First-principles data

We ran harmonic transition-state theory on r²SCAN+rVV10//rev-vdW-DF2 on the reaction Ir(C2H4)2(Cp)* → Ir(C2H4)(Cp)* + C2H4* on Ir(211) precovered with 1.6 (Cp) per nm² (supercell area of 1.82 nm²) (remark: the same calculation in rev-vdW-DF2 missed its lab check on clean surfaces' barriers; may be too fast, as any rise to the separated fragments isn't counted) and found that its log10 γ (reaction probability per gas-phase collision with the surface, no blocking by the layer, 300 °C) is 0.0.

When the bond-breaking step (CH3)2NNH2* → N(CH3)2* + NH2* on Ru(0001) with a pre-adsorbed (Cp) layer of 1.9 nm⁻² (supercell area of 1.59 nm²) is calculated with harmonic transition-state theory on r²SCAN+rVV10//rev-vdW-DF2 (remark: the same calculation in rev-vdW-DF2 missed its lab check on clean surfaces' barriers; any barrier to entering the layer is left out; may be too fast, as any rise to the separated fragments isn't counted), the log10 γ (reaction probability per gas-phase collision with the surface, no blocking by the layer, 300 °C) is 0.0.

When the surface reaction HCOOH(ads) → COOH(ads) + H(ads) on Mo(110) precovered with 2.3 ethylcyclopentadienyl groups per nm² (supercell area of 1.75 nm²) is calculated with harmonic transition-state theory on r²SCAN+rVV10//rev-vdW-DF2 (remark: the same calculation in rev-vdW-DF2 missed its lab check on clean surfaces' barriers; the barrier may be far too high, as the path may not begin at the reactant's lowest pose; any barrier to entering the layer is left out), the log10 γ (reaction probability per gas-phase collision with the surface, no blocking by the layer, 300 °C) is 0.0.

When the reaction Ru(Me-amd)2(CO)2* → Ru(CH3NC(CH3)NCH2)(Me-amd)(CO)2* + H* on Al-terminated RuAl(100) (Me-amd: N,N'-dimethylacetamidinate) is calculated with harmonic transition-state theory on r²SCAN+rVV10//rev-vdW-DF2 (remark: the same calculation in rev-vdW-DF2 missed its lab check on barriers), the base-10 logarithm of the reactive sticking coefficient at 300 °C is -2.9.

When WOCl4* → WCl4* + O* on W-precovered, Si-terminated tetragonal WSi2(112) (18.5 W/nm²) (supercell area of 1.24 nm²) is calculated with harmonic transition-state theory on optB88-vdW//rev-vdW-DF2 (remark: the same calculation in rev-vdW-DF2 missed its lab check on clean surfaces' barriers; the barrier may be far too high, as the path may not begin at the reactant's lowest pose; the saddle has no imaginary mode on a rigid slab; the layer is metastable; may be too fast, as any rise to the separated fragments isn't counted; further bonds break past the saddle), the base-10 logarithm of the reactive sticking coefficient at 300 °C is 0.0.

We ran harmonic transition-state theory on optB88-vdW//rev-vdW-DF2 on CH3CH2I* → C2H5* + I* on Rh(111) at a MeCp precoverage of 1.9 nm⁻² (supercell area of 1.57 nm²) (remark: the same calculation in rev-vdW-DF2 missed its lab check on clean surfaces' barriers; any barrier to entering the layer is left out) and found that its log10 γ (reaction probability per gas-phase collision with the surface, no blocking by the layer, 300 °C) is 0.0.

When Si3H8* → SiH3SiH2SiH2* + H* on TaSi2(10-12), Si-terminated, 7.9 CH3O nm⁻² precoverage (supercell area of 1.53 nm²) is calculated with harmonic transition-state theory on optB88-vdW//rev-vdW-DF2 (remark: the same calculation in rev-vdW-DF2 missed its lab check on clean surfaces' barriers; the layer has a lower arrangement that the search missed; the surface itself rearranges; counts from the reactant's rearranged layer; the top may be too high, as its layer is in a higher form than the reactant's; the search may have missed a lower arrangement of the layer; may include a further rebuilding of the surface; getting through the layer probably has a higher barrier), the log10 γ (reaction probability per gas-phase collision with the surface, no blocking by the layer, 300 °C) is -13.4.

We ran harmonic transition-state theory on r²SCAN+rVV10//rev-vdW-DF2 on the reaction AlH3(N(CH3)3)* → AlH3* + N(CH3)3* on Al/Rh-terminated RhAl(110) precovered with 15.8 Rh per nm² (supercell area of 1.01 nm²) (remark: the same calculation in rev-vdW-DF2 missed its lab check on clean surfaces' barriers; only an estimate, as no saddle converged; may be too fast, as any rise to the separated fragments isn't counted) and found that its base-10 logarithm of the reactive sticking coefficient at 300 °C is 0.0.